First-principles data

| Compound | Symmetry | System | Theory | Remark | Surface energy [J/m²] |
|---|---|---|---|---|---|
| TiRuRhIn (110) surface | F-43m | 8.8 Å film | N12 | doubtful: it includes the strain energy of another functional's geometry | 2.02 |
| YIr3 (100) surface | C2/m | 8.6 Å film | DFT-PBEsol | - | 2.23 |
| V4AlSe8 | F-43m | (001) surface, 5.0 Å film | DFT-PBEsol | - | 0.37 |
| LaFe2PN (100) surface | Cmcm | 3.7 Å film | SOGGA | doubtful: it includes the strain energy of another functional's geometry | 1.89 |
| Lu2S2Te (010) surface | Immm | 7.8 Å film | DFT-r2SCAN | - | 0.48 |
| CaCu2S2 (11-20) surface | P-3m1 | 11.5 Å film | DFT (LDA) | doubtful: it includes the strain energy of another functional's geometry | 0.76 |
| VMo3Ga2C2 | P3m1 | (11-20) surface, 4.5 Å film | DFT (LDA) | doubtful: it includes the strain energy of another functional's geometry | 2.76 |
| VNi6Ge6 (10-11) surface | P6/mmm | 3.8 Å film | PET-OMat-S (machine-learned potential) | - | 1.09 |
| InCrO3 (10-11) surface | R-3 | 8.6 Å film | DFT-HSE06 | - | 1.95 |
| TiMnFePt (110) surface | F-43m | 8.5 Å film | optPBE-vdW | doubtful: it includes the strain energy of another functional's geometry | 2.05 |
| RuPd2NiGe2 (001) surface | P4_2/nmc | 19.1 Å film | DFT-HSE06 | doubtful: it includes the strain energy of another functional's geometry | 1.28 |
| MgPd2 (100) surface | Pnma | 10.9 Å film | TM | doubtful: it includes the strain energy of another functional's geometry | 1.82 |
| BaAg4As2 (001) surface | P4_2/mnm | 10.7 Å film | PET-MAD-S 1.6 (machine-learned potential) | - | 0.74 |
| BaAg2Bi2 (100) surface | P4/nmm | 9.9 Å film | DFT-HSE06 | doubtful: it includes the strain energy of another functional's geometry | 0.56 |
| NbSn (001) surface | Cmcm | 11.1 Å film | DFT-HSE06 | doubtful: it includes the strain energy of another functional's geometry | 2.03 |
| Sc4FeTe (001) surface | C2/c | 10.1 Å film | optB88-vdW | doubtful: it includes the strain energy of another functional's geometry | 1.47 |
| Mg4PtPdGe2 | P-6m2 | (11-20) surface, 10.9 Å film | DFT (LDA) | doubtful: it includes the strain energy of another functional's geometry | 1.08 |
| Ti3Ag (100) surface | P4/nmm | 8.6 Å film | HSE03 | doubtful: it includes the strain energy of another functional's geometry | 1.83 |
| Na3GaI4 | I4/mmm | (100) surface, 12.8 Å film | MACE-MPA-0 (machine-learned potential) | - | 0.08 |
| Ti2WAl (110) surface | Fm-3m | 4.5 Å film | HSE12 | doubtful: it includes the strain energy of another functional's geometry | 2.50 |
| EuCd2Sb2 | P-3m1 | (0001) surface, 14.9 Å film | PBEsol+SOC | - | 0.43 |
| BaSrSi (100) surface | Pnma | 16.8 Å film | DFT-PBEsol | - | 0.55 |
| Ga3AlSeTe5 (010) surface | Cm | 8.3 Å film | DFT-PBEsol | - | 0.32 |
| La2PtSe (11-20) surface | P6_3/mmc | 4.1 Å film | DFT-PBEsol | - | 0.94 |
| LaRuGe3 (100) surface | I4mm | 4.4 Å film | HSE03+SOC | doubtful: it includes the strain energy of another functional's geometry | 1.23 |
| CaRuCuSi2 (100) surface | I-4m2 | 8.0 Å film | DFT-PBEsol | - | 1.61 |
| V4InC2Sb (11-20) surface | P-6m2 | 4.6 Å film | r2SCAN+SOC | doubtful: it includes the strain energy of another functional's geometry | 1.96 |
| RuAgCu2 (11-20) surface | P3m1 | 8.0 Å film | DFT-r2SCAN | doubtful | 1.55 |
| Ag5Al (010) surface | Cmmm | 6.0 Å film | HISS | doubtful: it includes the strain energy of another functional's geometry | 0.97 |
| Y3NiZn2Al3 (10-10) surface | P-62m | 12.0 Å film | optB86b-vdW | doubtful: it includes the strain energy of another functional's geometry | 1.47 |
| Fe2PtPdNi2 (101) surface | P4/mmm | 5.1 Å film | DFT (LDA) | doubtful: it includes the strain energy of another functional's geometry | 2.73 |
| LiTaIrAl (110) surface | F-43m | 10.8 Å film | DFT-HSE06 | doubtful: it includes the strain energy of another functional's geometry | 2.63 |